Simulation summary

near-interfacial In DB backed by one O and two P in the Al₂O₃/InP(001) heterostructure (In-terminated substrate), 0.4 Å into the InP from interface 2, the lower cation-terminated (001) face of InP against Al2O3, total charge 0, reaction: In-H + H′2 → In-H′ + HH′ by RPBE (remark: one path at one site in one model; the products have a lower arrangement; not checked against measurements) -> energy of the final configuration relative to an isolated uncharged passivated centre and one H₂ molecule in vacuum 0.66 eV